| Crystal | Space group | Functional | Result |
|---|---|---|---|
| NiCaF4 | C2/c, #15 | r²SCAN+U | nearest-neighbour Ni–F distance 1.97 Å; nearest-neighbour Ca–F distance 2.25 Å |
| RuLaSr2O6 | P21/c, #14 | r2SCAN meta-GGA | nearest-neighbour Ru–O distance 1.96 Å; nearest-neighbour La–O distance 2.36 Å; nearest-neighbour Sr–O distance 2.53 Å |
| CuPt4La2Ge3 | P-4m2, #115 | r2SCAN meta-GGA | nearest-neighbour Pt–Ge distance 2.46 Å; nearest-neighbour Pt–Cu distance 2.53 Å; nearest-neighbour La–Cu distance 3.26 Å |
| VRb6P4 | P63mc, #186 | r²SCAN+rVV10 | nearest-neighbour V–P distance 2.26 Å; nearest-neighbour Rb–P distance 3.36 Å |
| C22H36F8I2N2O2 | P-1, #2 | r²SCAN+rVV10 | nearest-neighbour C–H distance 1.09 Å; nearest-neighbour O–N distance 1.28 Å; nearest-neighbour C–F distance 1.35 Å; nearest-neighbour C–N distance 1.50 Å; nearest-neighbour C–I distance 2.18 Å |
| PuCaGe2O7 | C2, #5 | r2SCAN meta-GGA | nearest-neighbour Ge–O distance 1.75 Å; nearest-neighbour Pu–O distance 2.22 Å; nearest-neighbour Ca–O distance 2.32 Å |
| Y2Ca | I4/mmm, #139 | r2SCAN meta-GGA | nearest-neighbour spacing d(Y–Y) 3.47 Å; nearest-neighbour spacing d(Ca–Ca) 3.78 Å |
| Ga2Ti8C3N3 | P-3m1, #164 | r2SCAN meta-GGA | nearest-neighbour Ti–C distance 2.05 Å; nearest-neighbour Ti–N distance 2.07 Å; nearest-neighbour Ti–Ga distance 2.78 Å |
| MgSrTl2F6 | C2/m, #12 | r2SCAN meta-GGA | nearest-neighbour Mg–F distance 1.99 Å; nearest-neighbour Sr–F distance 2.38 Å; nearest-neighbour Tl–F distance 2.79 Å |
| Zr4HfSc3 | Pmm2, #25 | r2SCAN meta-GGA | nearest-neighbour Sc–Hf distance 2.91 Å; nearest-neighbour spacing d(Sc–Sc) 2.93 Å; nearest-neighbour Hf–Zr distance 2.97 Å; nearest-neighbour Sc–Zr distance 3.05 Å |
| ZnBiRbSe3 | P21/m, #11 | r²SCAN+rVV10 | nearest-neighbour Zn–Se distance 2.44 Å; nearest-neighbour Bi–Se distance 2.76 Å; nearest-neighbour Rb–Se distance 3.45 Å |
| Pb3Te2At2 | C2/m, #12 | r²SCAN+rVV10 | nearest-neighbour Pb–Te distance 3.09 Å; nearest-neighbour Pb–At distance 3.30 Å |
| NpNa2K3O6 | C2/m, #12 | r2SCAN meta-GGA | nearest-neighbour Np–O distance 2.03 Å; nearest-neighbour Na–O distance 2.45 Å; nearest-neighbour K–O distance 2.62 Å |
| TaSc2Ba3O9 | P-3m1, #164 | r2SCAN meta-GGA | nearest-neighbour Ta–O distance 1.99 Å; nearest-neighbour Sc–O distance 2.08 Å; nearest-neighbour Ba–O distance 2.91 Å |
| NpMn2Li3Se6 | C2/m, #12 | r2SCAN meta-GGA | nearest-neighbour Mn–Se distance 2.67 Å; nearest-neighbour Li–Se distance 2.69 Å; nearest-neighbour Np–Se distance 2.81 Å |
| LiK4Rb3I8 | R-3m, #166 | r²SCAN+rVV10 | nearest-neighbour Li–I distance 3.32 Å; nearest-neighbour K–I distance 3.45 Å; nearest-neighbour Rb–I distance 3.57 Å |
| GaNi2LaN | Cmcm, #63 | r2SCAN meta-GGA | nearest-neighbour Ni–N distance 1.89 Å; nearest-neighbour Ni–Ga distance 2.43 Å; nearest-neighbour La–N distance 2.60 Å |
| Cs3ClF6 | Immm, #71 | r2SCAN meta-GGA | nearest-neighbour Cl–F distance 1.81 Å; nearest-neighbour Cs–F distance 2.83 Å |
| AgLiCs2F4 | I-4, #82 | r2SCAN meta-GGA | nearest-neighbour Li–F distance 1.88 Å; nearest-neighbour Ag–F distance 2.30 Å; nearest-neighbour Cs–F distance 2.88 Å |
| NiP5O14 | P21/c, #14 | r²SCAN+U | nearest-neighbour P–O distance 1.46 Å; nearest-neighbour Ni–O distance 2.03 Å |
| TmEr3Na4Se8 | R-3m, #166 | r²SCAN+rVV10 | nearest-neighbour Tm–Se distance 2.82 Å; nearest-neighbour Er–Se distance 2.83 Å; nearest-neighbour Na–Se distance 2.98 Å |
| Au6Ca2GeSi | Pmmn, #59 | r2SCAN meta-GGA | nearest-neighbour Au–Si distance 2.44 Å; nearest-neighbour Au–Ge distance 2.51 Å; nearest-neighbour Ca–Au distance 3.08 Å |
| Au7PtPd4 | P-3m1, #164 | r2SCAN meta-GGA | nearest-neighbour Pd–Au distance 2.82 Å; nearest-neighbour spacing d(Pt–Pt) 2.86 Å |
| Ti5Ge3 | I4/mcm | r2SCAN meta-GGA | nearest-neighbour spacing d(Ge–Ge) 2.56 Å; nearest-neighbour Ti–Ge distance 2.59 Å |